Simulation summary

TASK predicts that O interstitial near the m-ZrO2(001)/a-SiO2 interface (distance to interface 1 = 4.1 Å, in a-SiO2, CN(Si) = 2 at q = 0, CN(Si) = 2 at q = -2) (remark: one site in one model; a metastable level in HSE06; the defect moves or rebonds away from this site; the same calculation in HSE06 missed its lab check) has a Fermi level above the monoclinic ZrO2 VBM at which charge states 0 and -1 have equal formation energy of 2.78 eV.